First-principles data

Crystal; Space group; Case; Theory; Remark; Result; experiment
N substituting for Mo in free-standing monolayer MoSi2N4; -; -; r2SCAN+rVV10 + spin-orbit coupling; such values missed their lab check; "transition level above valence band (-1/-2) 2.17 eV; transition level below conduction band (-1/-2) -0.27 eV; transition level relative to the vacuum level (-1/-2) -3.30 eV"; -
alpha-diarsenic tritelluride; -; Sb_Te, at the 4i position with 3 As nearest neighbours at 2.82 Å on average; r2SCAN+rVV10 with HSE06 band edges; "spin-orbit coupling matters here, and is left out; a charge may not be stable; this method missed its lab check"; "transition level above valence band (+1/-1) 0.07 eV; transition level below conduction band (+1/-1) 0.69 eV"; -
diamond cubic Si; Fd-3m; interstitial Y, in its lowest form at each charge; HSE06; the spin is unsure; "transition level above valence band (+1/0) 0.93 eV; pressure coefficient of the transition level's height above the valence band (+1/0) -17 meV/GPa; pressure coefficient of the transition level's depth below the conduction band (+1/0) -1 meV/GPa"; -
wurtzite zinc monoxide; P63mc; Ag_Zn, total magnetization (μB): 1 for q = 0, 0 for q = -1; HSE06; -; "transition level above valence band (0/-1) 1.14 eV; transition level below conduction band (0/-1) 1.41 eV"; ZnO (P63mc): defect level above the valence band 0.2 eV (for Ag, acceptor, photoluminescence), defect level below the conduction band 0.23 eV (for Ag, acceptor)